Calculated properties

[HSE06@PBE] MgZn2Te3 (P-4m2, No. 115), +6.75% shear strain between [100] and [001]: calculated electronic band gap = 2.17 eV
[r²SCAN] Sc2GaAlO6 (Cm, No. 8): CBM effective mass = 0.67 m_e
[GGA-PBEsol] tantalum pentoxide (Ta2O5) (Cmmm, No. 65), +1% biaxial strain in the (100) plane: longest Ta bond length in the first coordination shell = 2.215 Å, ε_zz (z normal to the (100) plane) = -0.695 %
[PET-MAD-S 1.6 (machine-learned potential)] Al4C2Ge (R3m, No. 160) (remark: without LO-TO splitting): ω_max(Γ) = 831 cm^-1
[GGA-PBE] L12 SnNi3 (Pm-3m): average band velocity magnitude at E_F = 1.653 10⁵ m/s, Voigt–Reuss–Hill shear modulus = 77.69 GPa, Hill Young's modulus E_H = 201.4 GPa, c11 = 240.7 GPa, c12 = 126.3 GPa, c44 = 95.38 GPa
[GGA-PBE] SiGeO4 (P21): d_min(Si–first shell) = 1.615 Å, longest Si bond length in the first coordination shell = 1.639 Å
[GGA-PBEsol] BaSrNBr (R3m, No. 160), -1.2% uniaxial strain along [0001]: CBM effective mass = 0.55 m_e
[PET-OMAD-S+D3(BJ) (machine-learned potential)] In2Ga3P3As2 (Cm, No. 8): Debye characteristic temperature from elastic data = 307.9 K